First-principles data

Crystal & System & Theory & Remark & Result \\
\hline
hydrogenated amorphous SiCN with 39 atomic percent hydrogen (simulated as Si$_{36}$N$_{22}$C$_{28}$H$_{54}$) & reaction Si-CH3 + HF → Si-F + CH4 of one molecule with one Si-CH3 bond, one bond chosen as representative, 1.87 Å long, coordination 2 N + 2 C at the attacked Si and 3 H + 1 Si at the leaving C, angles to the bond at that C 107°, 111°, 115° & transition-state theory on r2SCAN+rVV10 & not checked against measurements; the glass is a bond-switching model; no tunnelling or back reaction & log10 of the attempt frequency in s⁻¹ at 25 °C, including the zero-point energy factor 14.4; log10(k/s⁻¹) at 400 °C, with the molecule already next to the bond 4.5; log₁₀ of the pseudo-first-order rate constant per bond in s⁻¹, in equilibrium with gas at 1 bar and 400 °C -5.2; log10 of the attempt frequency in s⁻¹ at 400 °C, including the zero-point energy factor 13.6; log10(k/s⁻¹) at 900 °C, with the molecule already next to the bond 8.2; log₁₀ of the pseudo-first-order rate constant per bond in s⁻¹, in equilibrium with gas at 1 bar and 900 °C -0.4 \\
organosilicate glass (SiCOH) with CH3/Si = 1/3 (Si$_{30}$C$_{10}$O$_{55}$H$_{30}$ model) & reaction Si-CH3 + HCl → Si-Cl + CH4 of one molecule with one Si-CH3 bond, for one 1.84 Å Si–C bond selected for low transition-state energy, attacked Si coordinated by 3 O and 1 C, leaving C by 3 H and 1 Si, at 110°, 111° and 112° to the breaking bond & transition-state theory on r2SCAN+rVV10 & not checked against measurements; the glass is a bond-switching model; no tunnelling or back reaction & log10 of the attempt frequency in s⁻¹ at 25 °C, including the zero-point energy factor 11.8; log10(k/s⁻¹) at 400 °C, with the molecule already next to the bond -3.0; log₁₀ of the pseudo-first-order rate constant per bond in s⁻¹, in equilibrium with gas at 1 bar and 400 °C -6.5; log10 of the attempt frequency in s⁻¹ at 400 °C, including the zero-point energy factor 11.7; log10(k/s⁻¹) at 900 °C, with the molecule already next to the bond 3.2; log₁₀ of the pseudo-first-order rate constant per bond in s⁻¹, in equilibrium with gas at 1 bar and 900 °C -1.2 \\
organosilicate glass (SiCOH) with CH3/Si = 2/3 (Si$_{27}$C$_{18}$O$_{45}$H$_{54}$ model) & reaction Si-CH3 + H2O → Si-OH + CH4 of one molecule with one Si-CH3 bond, one bond chosen as representative, 1.83 Å long, coordination 3 O + 1 C at the attacked Si and 3 H + 1 Si at the leaving C, angles to the bond at that C 108°, 111°, 113° & transition-state theory on r2SCAN+rVV10 & not checked against measurements; the glass is a bond-switching model; no tunnelling or back reaction & log10 of the attempt frequency in s⁻¹ at 25 °C, including the zero-point energy factor 13.7; log10(k/s⁻¹) at 400 °C, with the molecule already next to the bond -4.4; log₁₀ of the pseudo-first-order rate constant per bond in s⁻¹, in equilibrium with gas at 1 bar and 400 °C -8.2; log10 of the attempt frequency in s⁻¹ at 400 °C, including the zero-point energy factor 12.6; log10(k/s⁻¹) at 900 °C, with the molecule already next to the bond 2.4; log₁₀ of the pseudo-first-order rate constant per bond in s⁻¹, in equilibrium with gas at 1 bar and 900 °C -2.4 \\
organosilicate glass (SiCOH) with CH2 as a quarter of its bridges (modelled as Si32C16O48H32) & reaction Si-C + H2 → Si-H + H-C of one molecule with one Si-C bond, at one 1.86 Å bond picked for a low transition state, with the attacked Si bonded to 1 O and 3 C, and the leaving C to 2 H and 2 Si at angles of 99°, 107° and 132° to the bond & transition-state theory on r2SCAN+rVV10 & not checked against measurements; the glass is a bond-switching model; other bonds change too; no tunnelling or back reaction & log10 of the attempt frequency in s⁻¹ at 900 °C, including the zero-point energy factor 11.7 \\